DFT results

* tetragonal RuPt₈ [I4/mmm]: r2SCAN a-axis lattice constant 8.340 Å, c 3.906 Å, ρ 20.31 g/cm3, average nearest-neighbor distance 2.744 Å, shortest interatomic distance 2.734 Å
* tetragonal Nb₂Ni [P4/nmm]: HISS electronic density of states near the Fermi level (within about 0.4 eV) 0.678 states/eV per atom
* tetragonal TiAgAl₂ [P4mm], neutral Ag vacancy, 32-atom cell: HISS electronic density of states near the Fermi level (within about 0.4 eV) 0.406 states/eV per atom
* hexagonal YSeF [P6₃/mmc], (101̄0) surface plane, 10.5 Å film: r2SCAN surface energy σ 1.0 J/m²
* CaSn4Se6 [Cmm2], (100) surface, 8.7 Å film: r2SCAN electronic density of states near the Fermi level (within about 0.2 eV) 0.362 states/eV per atom
* HfVO₄, (001) film, about 10 Å thick ({110} on the underlying tetragonal axes), with S for the outermost O: HISS max. atomic spin moment ms 1.593 μB
* orthorhombic WIrO₄ [Cmmm]: PET-OMat-S (machine-learned potential) (remark: doubtful: it relaxed to a cell whose proportions differ from the given one's by over 8%) bulk modulus 244 GPa
* tetragonal Sr₃CaS₄ [P4/mmm], (110) surface plane, 5.9 Å film: PBEsol electron affinity (EA) 2.0 eV
* trigonal Yb₂CN₂O₂ [P3̄m1]: r2SCAN+SOC electronic density of states near the Fermi level (within about 0.4 eV) 2.492 states/eV per atom
* orthorhombic TiCoAl [Cmcm], (001) surface plane, 4.0 Å film: HSE12s (remark: doubtful: it includes the strain energy of another functional's geometry) surface energy σ 2.4 J/m²
* hexagonal YRu₆P₄ [P6̄m2], neutral antisite P on the Ru sublattice (11-fold site), 33-atom cell, from the pure elements: r2SCAN formation enthalpy 1.7 eV
* monoclinic Ta₂W₄Mo [Cm]: PET-OMat-S (machine-learned potential) formation enthalpy -0.1 eV per atom
* tetragonal Ir₂NiO₆ [P4₂/mnm], (100) surface plane, 6.6 Å film: LDA (remark: doubtful) workfunction 6.4 eV
* YNi2In [R-3m], (11-20) surface, 4.4 Å film: PBEsol electronic density of states near the Fermi level (within about 0.2 eV) 0.590 states/eV per atom
* InAl3As2Sb2 [R3m]: LDA direction-averaged hole mass mh (harmonic mean) 0.122 m0
* Ca3Ga2Ge2 [Immm], (010) surface, 11.1 Å film: BEEF-vdW electronic density of states near the Fermi level (within about 0.2 eV) 0.428 states/eV per atom
* tetragonal U₂Co₂In [P4/mbm], (100) surface plane, 14.6 Å film: PBEsol electronic density of states near the Fermi level (within about 0.2 eV) 1.689 states/eV per atom, spin polarization ratio near the Fermi energy 20.86 %
* NiCu, (001) film, about 12 Å thick, with Ag for the outermost Cu: r2SCAN (remark: doubtful) workfunction 4.7 eV
* cubic HfTiMoCo [F4̄3m], (110) surface plane, 4.4 Å film: LDA (remark: doubtful: it includes the strain energy of another functional's geometry) surface energy σ 2.5 J/m²
* pyrite-type SiN₂, Mo dopant on a Si site, 1 in 16: PBEsol total magnetic moment per cell 2 μB, max. atomic spin moment ms 1.190 μB
* monoclinic Ga₃AlB₄N₈ [Cm], neutral N vacancy (site 5 of 6), 32-atom cell, from the pure elements: r2SCAN+rVV10 formation enthalpy 2.7 eV
* orthorhombic LuB₂C [Pbam], (010) surface plane, 13.5 Å film: PBEsol workfunction 3.7 eV
* monoclinic SrV₃O₈ [C2/m]: r2SCAN formation enthalpy -2.8 eV per atom
* monoclinic Sr₂AlGeAs [P2₁/m], (100) surface plane, 14.6 Å film: optB88-vdW electron affinity (EA) 3.2 eV
* triclinic Hf₂Zr₂S₃Se₅ [P1], neutral S vacancy (site 2 of 3), 48-atom cell: r2SCAN+rVV10 (remark: doubtful: the moment doesn't fit the electron count, so bands are partly filled on this k-mesh) total magnetic moment per cell 1.026 μB, max. atomic spin moment ms 0.220 μB
* rhombohedral In₃Se₂ [R3̄m]: r2SCAN a-axis lattice constant 4.109 Å, c 27.67 Å, ρ 6.185 g/cm3, average nearest-neighbor distance 2.883 Å, shortest interatomic distance 2.827 Å
* tetragonal Hf₂Nb₂Zn [I4/mmm], (110) surface plane, 9.4 Å film: r2SCAN surface energy σ 2.0 J/m²
* rhombohedral ZnInF₆ [R3̄]: HSE06 electronic density of states near the Fermi level (within about 0.2 eV) 0.512 states/eV per atom
* tetragonal TiW₂ [I4/mmm], (001) surface plane, 9.5 Å film: r2SCAN electronic density of states near the Fermi level (within about 0.2 eV) 1.501 states/eV per atom
* tetragonal SrCaTe₄ [P4/nbm]: HSE06 formation enthalpy -1.2 eV per atom
* KCeSe4 [P4/nbm], (100) surface, 12.5 Å film: r2SCAN electron affinity (EA) 3.7 eV
* ZrCo4P2 [P42/mnm]: r2SCAN (remark: doubtful) average volume per atom 12 A^3/atom